{"formula": "Ge3Si3N8", "sg": "Pm", "case": "+1.5% shear deformation between [100] and [010]", "xc": "LDA", "calculated minimum direct band gap [eV]": 3.320}
{"formula": "α-tin monoxide", "xc": "PBEsol", "remark": "doubtful: the gap is so narrow that the bands may be crossed or inverted", "calculated minimum direct band gap [eV]": 1.922, "measured": "smallest direct gap 2.27 eV"}
{"formula": "cadmium hafnate (CdHfO3)", "sg": "R3c", "xc": "PBEsol", "calculated minimum direct band gap [eV]": 2.462}
{"formula": "lithium tetrachlorogallate (LiGaCl4)", "sg": "C2/m", "case": "ε = +3% along [010], all other strain components zero", "xc": "HSE06@PBE", "calculated minimum direct band gap [eV]": 4.431}
{"formula": "rocksalt cadmium sulfide", "xc": "HSE06", "calculated minimum direct band gap [eV]": 2.996, "measured": "CdS (P63mc): band gap 2.5 eV (298 K)"}
{"formula": "Rb2Ag2SiGeO6", "sg": "C2", "xc": "PBEsol", "calculated minimum direct band gap [eV]": 1.541}
{"formula": "zinc selenide (ZnSe)", "case": "ε_biax = -2% in the (001) plane", "xc": "HSE06@PBE", "calculated minimum direct band gap [eV]": 2.383, "measured": "ZnSe (F-43m): band gap 2.7 eV (p-type)"}
{"formula": "Mg4ZrTiO8", "sg": "C2/m", "case": "uniaxial strain ∥ [001]: +3%", "xc": "PBEsol", "calculated minimum direct band gap [eV]": 3.010}